MACE-MPA-0 (machine-learned potential) run on MgY2Rh2 (Immm) (remark: without LO-TO splitting) finished: highest optical phonon frequency at Γ = 297 cm⁻¹
DD-RSH-CAM run on γ-InSe finished: calculated minimum direct band gap = 1.477 eV [measured: smallest direct gap 1.35 eV (rhombohedral)]
r2SCAN meta-GGA run on MoW2Ta (Imm2, #44) finished: lattice parameter along the a axis = 3.193 angstrom, cell parameter along the b axis = 4.519 angstrom, c lattice constant = 9.021 angstrom, ρ_calc = 16.45 g/cm³, mean nearest-neighbour distance = 2.745 angstrom
HSE06+D3(BJ) run on ordered ZrTaSe0.75S0.25 (I4mm, #107) finished: calculated band gap Eg = 0.0 eV